Computed values

At the HSE06 level, triclinic C<sub>14</sub>H<sub>12</sub>O<sub>2</sub> [P-1] shows a calculated E<sub>gap</sub> of 3.57 eV.

According to HSE06, triclinic Ta<sub>4</sub>InBi<sub>3</sub>O<sub>16</sub> [P1] has a calculated E<sub>gap</sub> of 4.18 eV.

At the HSE06 level, orthorhombic PtCuO<sub>2</sub> [Pmna] shows a calculated E<sub>gap</sub> of 2.48 eV.

According to HSE06, tetragonal Mg<sub>2</sub>SiS<sub>4</sub> [I-42m] has a calculated E<sub>gap</sub> of 4.77 eV.

According to r2SCAN+rVV10, tetragonal MgTl<sub>4</sub>Br<sub>6</sub> [P4/mnc] has a calculated E<sub>gap</sub> of 2.78 eV.

At the HSE06 level, orthorhombic K<sub>5</sub>AsO<sub>4</sub>F<sub>2</sub> [Amm2] shows a calculated E<sub>gap</sub> of 5.38 eV.

At the HSE06 level, monoclinic Fe<sub>2</sub>Cs<sub>8</sub>O<sub>7</sub> [P2<sub>1</sub>/c] shows a calculated E<sub>gap</sub> of 3.02 eV.

At the HSE06 level, Cu2Cr3HfSe8 [R-3m] shows a calculated E<sub>gap</sub> of 0.00 eV.

At the HSE06 level, monoclinic AcKSiS<sub>4</sub> [P2<sub>1</sub>/m] shows a calculated E<sub>gap</sub> of 3.84 eV.

At the HSE06 level, monoclinic TmEr<sub>2</sub>Na<sub>3</sub>O<sub>6</sub> [C2/m] (remark: 4f levels left out) shows a calculated E<sub>gap</sub> of 5.89 eV.

According to r2SCAN, MgPt9Ga2 [P4/mmm] has a calculated E<sub>gap</sub> of 0.00 eV.

According to r2SCAN, monoclinic CuRb<sub>3</sub>O<sub>2</sub> [P2<sub>1</sub>/c] has a calculated E<sub>gap</sub> of 1.88 eV.